Q: What does r2SCAN+rVV10 give for InV4Te8 (F-43m)?
A: The net spin moment is 0.5 μB/atom.

Task: estimate the r2SCAN meta-GGA result for the (010) surface of CaAu (Cmcm).
Answer: surface energy γ 0.6 J m-2

Task: estimate the r2SCAN meta-GGA result for BaRuO4 (I41/a, #88).
Answer: mass per unit volume 5.01 g/cm^3, E_hull (compound itself excluded from the hull) 8 meV per atom and energy of cohesion 5.09 eV per atom

Q: What does r2SCAN meta-GGA give for Li2BaTe2 (Pnma)?
A: The modulus of elasticity in shear is 18 GPa and the modulus of elasticity is 44 GPa.

Task: estimate the r2SCAN meta-GGA result for CdAlSbSe (R3m, #160).
Answer: computed electronic band gap 0.9 eV

Task: estimate the r2SCAN meta-GGA result for HfTiC2 (R-3m, #166).
Answer: heat of formation -1.0 eV per atom

Task: estimate the r2SCAN meta-GGA result for the (10-11) facet of Co4InGe3 (R3, #146).
Answer: surface energy γ 1.1 J m-2

Task: estimate the PBEsol+DMFT at 600 K with a fixed double counting, paramagnetic result for YMgCo2Ni2 (Imm2, #44).
Answer: paramagnetic DMFT band gap 0.0 eV, m*/m_DFT from DMFT 1.87, Sommerfeld coefficient γ per formula unit from DMFT 40.0 mJ/(mol K²), max. local √⟨m_z²⟩ (DMFT) 1.52 μ_B and maximum persistent local magnetic moment along one axis in the paramagnetic state (DMFT) 0.64 μ_B

Q: What does r2SCAN meta-GGA give for CaZnSn (P63/mmc, #194)?
A: The mass per unit volume is 4.95 g/cm^3, the E_hull (compound itself excluded from the hull) is 24 meV per atom, the energy of cohesion is 2.84 eV per atom and the electronic DOS g(E_F) is 0.09 per eV per atom.

Q: What does r2SCAN meta-GGA give for the (101) facet of Ti10OsSb5 (I422, #97)?
A: The surface energy γ is 1.4 J m-2.

Q: What does r2SCAN+U give for Cu2NiTeO6 (Ibca, #73)?
A: The heat of formation is -1.1 eV per atom.

Task: estimate the r2SCAN meta-GGA result for the (11-20) surface of NaBaAs (P-62m) (remark: may be polar).
Answer: surface energy γ 0.6 J m-2

Task: estimate the r2SCAN meta-GGA result for the (10-12) facet of Ni2In-type MnNiGa.
Answer: surface energy γ 1.6 J m-2

Q: What does r2SCAN meta-GGA give for Na4SnO3 (Cc, #9)?
A: The bulk modulus is 39 GPa.

Task: estimate the r2SCAN meta-GGA result for the (101) facet of LaAu (Pnma, #62).
Answer: E_vac − E_F 2.4 eV

Task: estimate the HSE06 hybrid DFT result for NaCaIrH6 (F-43m, #216).
Answer: computed electronic band gap 4.8 eV